First-principles data

PET-OMAD-S (machine-learned potential) gives monoclinic ordered Zn0.25Cd0.75S [Cm, monoclinic] a volume of 23.3 A^3/atom.
PBE0@PBE predicts that a sheet of Mo2SSe3 has a calculated smallest direct gap of 2.676 eV.
r2SCAN gives SiGe [Pmma] an arithmetic mean of the Voigt and Reuss shear moduli of 62.80 GPa, an isotropic Young's modulus in the Voigt–Reuss–Hill (VRH) scheme of 151.0 GPa and a ΔE relative to Cm of 0.91 meV per atom.
r2SCAN gives monoclinic As1 Nb3 P2 [Cm, monoclinic] (ordering with Cm symmetry, 25% of pairs unlike) an electronic density of states near the Fermi level (within about 0.4 eV) of 0.251 states/eV per atom and an energy relative to the Cm ordering with 42% unlike pairs of -3.746 meV per atom.